First-principles data

[PBEsol] BeMnO2 (I-42d) (remark: not the ground state): D_calc = 4.191 g/cc, mean nearest-neighbour distance = 1.763 Å, a-axis length = 4.395 Å, c = 7.871 Å, average distance from the Mn site to its 4 nearest neighbors = 2.046 Å
[HSE06] InAsS3Se (P1): D_calc = 3.636 g/cc, mean nearest-neighbour distance = 2.247 Å, a-axis length = 5.874 Å, unit cell dimension b = 5.992 Å, c = 6.284 Å, average distance from the As site to its 4 nearest neighbors = 2.206 Å
[r²SCAN] ZrNi5Ag2 (I4/mmm): D_calc = 9.359 g/cc, mean nearest-neighbour distance = 2.613 Å, a-axis length = 3.822 Å, c = 14.59 Å, average distance from the Ni site to its 12 nearest neighbors = 2.655 Å
[r²SCAN] PbZn3S3Te (R3m): D_calc = 5.366 g/cc, mean nearest-neighbour distance = 2.477 Å, a-axis length = 3.924 Å, c = 43.67 Å, average Zn-site bond length (first coordination sphere) = 2.365 Å
[PBEsol] Li3YSb2 (P-3m1): D_calc = 4.750 g/cc, mean nearest-neighbour distance = 2.784 Å, a-axis length = 4.497 Å, c = 7.052 Å, average distance from the Y site to its 14 nearest neighbors = 3.377 Å
[PBEsol] Mn2FeCoP4 (I-4): D_calc = 4.728 g/cc, mean nearest-neighbour distance = 2.136 Å, a-axis length = 5.045 Å, c = 9.618 Å, average distance from the P site to its 4 nearest neighbors = 2.151 Å
[r²SCAN] Ba2TlSbO6 (P4/mmm), P4/mmm order with 67% unlike pairs: D_calc = 7.685 g/cc, mean nearest-neighbour distance = 2.200 Å
[r²SCAN] Ag2F3 (P4/mmm): D_calc = 5.156 g/cc, mean nearest-neighbour distance = 2.209 Å, a-axis length = 4.617 Å, c = 4.120 Å, minimum Ag–neighbor distance d_min = 2.060 Å
[PBEsol] ZrNi4In (F-43m): D_calc = 9.187 g/cc, mean nearest-neighbour distance = 2.553 Å, a-axis length = 6.831 Å, average distance from the Zr site to its 16 nearest neighbors = 2.864 Å
[r2SCAN+rVV10] Mo2GeSe6 (C2/m): D_calc = 6.173 g/cc, mean nearest-neighbour distance = 2.517 Å, a-axis length = 14.47 Å, unit cell dimension b = 3.374 Å, c = 8.757 Å, lattice parameter β (conventional cell) = 111.7 degrees
[r²SCAN] SiGe2 (P6222): D_calc = 5.406 g/cc, mean nearest-neighbour distance = 2.850 Å, a-axis length = 4.985 Å, c = 7.422 Å, average distance from the Si site to its 10 nearest neighbors = 2.869 Å
[PBEsol] Sc2TaMn3 (P4/mmm): D_calc = 8.003 g/cc, mean nearest-neighbour distance = 2.671 Å, a-axis length = 3.071 Å, c = 9.588 Å, average distance from the Sc site to its 14 nearest neighbors = 2.912 Å
[HSE06+D3] CBrN (I4mm): D_calc = 2.112 g/cc, mean nearest-neighbour distance = 1.364 Å, a-axis length = 5.398 Å, c = 5.715 Å, average Br-site bond length (first coordination sphere) = 1.778 Å [experiment: CBrN (Pmmn): density 2.01 g/cm³ (291 K)]
[r²SCAN] CdAl2B6 (P6/mmm): D_calc = 4.552 g/cc, mean nearest-neighbour distance = 1.959 Å, a-axis length = 5.330 Å, c = 3.429 Å, average distance from the Cd site to its 12 nearest neighbors = 2.495 Å
[r²SCAN] Ca4Zr3O10 (I4/mmm): D_calc = 4.112 g/cc, mean nearest-neighbour distance = 2.164 Å, a-axis length = 4.111 Å, c = 28.38 Å, average Ca-site bond length (first coordination sphere) = 2.849 Å
[r²SCAN] LiCuS (Cmcm): D_calc = 3.874 g/cc, mean nearest-neighbour distance = 2.417 Å, a-axis length = 3.851 Å, unit cell dimension b = 6.669 Å, c = 6.845 Å, average distance from the Li site to its 2 nearest neighbors = 2.805 Å